DFT results

ωB97M-V/SMD//B3LYP-D4 with no outer waters gives [Ge(C2O4)3]²⁻(aq) (octahedral, singlet, ligand bound by 6 carboxyl O; ligand, in any protonation state: oxalate) a lowest Wiberg bond order from Ge to the ligand's carboxyl O of 0.50 and a highest Wiberg bond order from Ge to the ligand's carboxyl O of 0.51.